PBEsol gives LiBa3N [P63/mmc] an enthalpy of formation of -0.4 eV atom⁻¹.
PBE predicts that InBAsSb [R3m, no. 160] (at 2 GPa) has an average DOS within approximately ±0.2 eV of the Fermi level of 0.336 states/eV per atom and a Fermi velocity averaged over the Fermi surface of 9.170 10⁵ m/s.
LAK gives GaNbO₄ [P2₁/c, no. 14] a calculated Eg (direct) of 2.780 eV.
PET-MAD-S 1.6 (machine-learned potential) predicts that ordered Ge₀.₂₅Si₀.₇₅ [R3m, no. 160] (+1.5% biaxial strain in the (0001) plane) has an atomic volume of 21 A^3/atom.
PBEsol gives PdCoOS [R3m, no. 160] (+1.2% uniaxial strain along [0001]) a lattice parameter a of 3.003 Å, a cell length c of 19.30 Å, a mass per unit volume of 7.054 g/cc, an average distance from each atom to its closest neighbor of 2.025 Å, a minimum distance from O to its nearest neighbors of 1.994 Å and a longest O bond length in the first coordination shell of 2.006 Å.
PBE predicts that ordered CuGa₀.₅Al₀.₅S₂ [I4̄, no. 82] (+1.5% biaxial strain in the (001) plane) has an electron band mass of 0.17 mₑ.
r2SCAN gives NbW₂Mo₃ [Cmm2, no. 35] an average DOS within approximately ±0.2 eV of the Fermi level of 0.456 states/eV per atom.
SevenNet-l3i5 (machine-learned potential) gives La2YLuO6 [P3m1] a Hill-averaged shear modulus GH of 23.98 GPa, an E_VRH of 67.64 GPa, a c11 of 198.3 GPa, a c12 of 136.8 GPa, a c13 of 89.41 GPa and a c33 of 145.3 GPa.
LDA gives ScInAlN₃ [P3m1, no. 156] (-3% uniaxial strain along [1-100]) a strain energy of 11.42 meV/atom and a uniaxial stress σ (positive in tension) of -11.72 GPa.
PBEsol gives Sb₃B₅As₈ [Pm, no. 6] (remark: doubtful: the average over energy may be far from the value at the Fermi level itself, and can even change the other way) an average DOS within approximately ±0.4 eV of the Fermi level of 0.188 states/eV per atom.
PBE gives YGa₂AlN₄ [R3m, no. 160] an atomic volume of 11 A^3/atom.
LDA predicts that CsSc₃Au₂Te₆ [C2/m, no. 12] (-1.5% uniaxial strain along [010]) has a lattice parameter a of 17.31 Å, a b-axis lattice constant of 4.084 Å, a cell length c of 10.37 Å, a mass per unit volume of 6.912 g/cc, an average distance from each atom to its closest neighbor of 2.852 Å and a minimum distance from Sc to its nearest neighbors of 2.811 Å.
PBE predicts that HfRuN₂ [P6̄m2, no. 187] has an atomic volume of 11 A^3/atom.
PBEsol gives InGa₄AlP₆ [R3, no. 146] a hole conductivity effective mass (directional harmonic mean) of 0.272 mₑ.
PET-OMat-S (machine-learned potential) gives CoPt2Al [R3m] an enthalpy of formation of -0.3 eV atom⁻¹.
Stillinger-Weber (force field) predicts that Hg₇S₅Se₂ [I4̄m2, no. 119] has a c44 of 27.17 GPa, a Poisson's ratio (Voigt–Reuss–Hill average) of 0.341, a longitudinal sound speed in the polycrystalline material of 3.436 km/s, a transverse wave speed cT in a polycrystalline solid of 1.688 km/s and a Debye temperature from elastic constants of 190.6 K.